DFT results

Crystal	Symmetry	Functional	Result
Al₅ZrSc₂	I4/mmm	r²SCAN	σ_abs/V for a small spherical nanoparticle in water at λ = 400–700 nm 13 μm²/μm³; σ_abs/V for a small spherical nanoparticle in water at λ = 700–1350 nm 4.0 μm²/μm³
MnSc3Se6	R-3	r²SCAN	formation energy per atom -1.56 eV atom⁻¹
Ba₂LuB₂O₆Cl	P2₁/m	r²SCAN	me* 1.00 mₑ
Zr₄HfSc	Immm	r²SCAN	real part ε1 of the complex permittivity for 633 nm light 4.3; imaginary part of the dielectric function at 633 nm 23
C₉H₁₄N₄O₄	P2₁	r2SCAN+rVV10	average volume of carbon atoms by Bader partitioning 6.9 Å³; average volume of hydrogen atoms by Bader partitioning 4.9 Å³; average volume of oxygen atoms by Bader partitioning 15.7 Å³; average volume of nitrogen atoms by Bader partitioning 14.1 Å³
PuPdS₂	P2₁/c	r²SCAN	magnitude of the spin contribution to the palladium magnetic moment in the presence of SOC 0.13 μ_B; magnitude of the spin contribution to the plutonium magnetic moment in the presence of SOC 4.27 μ_B
NpU₃Rb₄O₁₂	I4/mmm	r2SCAN+U	E_above_hull 12 meV per atom; crystal density 7.57 g/cm3
V₃Zr₂Si	P6₃/mmc	r²SCAN	n(Zr 4d) per atom summed over filled states 3.1; band center ε_4d − EF of occupied Zr states -1.50 eV; n(V 3d) per atom summed over filled states 3.9; band center ε_3d − EF of occupied V states -1.29 eV; n(Si 3p) per atom summed over filled states 3.2; band center ε_3p − EF of occupied Si states -3.14 eV
WO₈P₂	Pnma	r2SCAN+rVV10	crystal density 4.43 g/cm3
Sn₄CuIr	I4₁/amd	r²SCAN	n(Sn 5p) per atom summed over filled states 2.6; band center ε_5p − EF of occupied Sn states -3.93 eV
Na4Sc3NpSe8	R-3m	r²SCAN	Sc-site Vzz -0.59 ×10²¹ V/m²; electric field gradient asymmetry η at the scandium nucleus 0.89; magnitude of the Sc quadrupole coupling constant 3.13 MHz; highest Sc NQR frequency 0.614 MHz
MnBaP₂Se₈	P3̄	r2SCAN+rVV10	Ba 5d projected DOS at the Fermi level (states/eV per Ba atom) 0.024; Mn 3d projected DOS at the Fermi level (states/eV per Mn atom) 0.13; P 3p projected DOS at the Fermi level (states/eV per P atom) 0.010; Se 4p projected DOS at the Fermi level (states/eV per Se atom) 0.095
BiSn₂SrBa	Imm2	r2SCAN+rVV10	magnitude of the Sr quadrupole coupling constant 28.3 MHz; highest Sr NQR frequency 4.65 MHz; Bi-site Vzz 84.5 ×10²¹ V/m²; electric field gradient asymmetry η at the bismuth nucleus 0.52; magnitude of the Bi quadrupole coupling constant 862 MHz; highest Bi NQR frequency 141 MHz
YCl₄	C2/m	r2SCAN+rVV10	E_above_hull 57 meV per atom; atomization energy per atom 4.07 eV atom⁻¹; crystal density 2.26 g/cm3
C14H19NO4S	P21	r2SCAN + spin-orbit coupling	valence-band spin-splitting energy 1 meV; CB spin splitting 0.00 meV
In₂Y₂Ba	P4/mbm	r²SCAN	net magnetization 0.11 μ_B/atom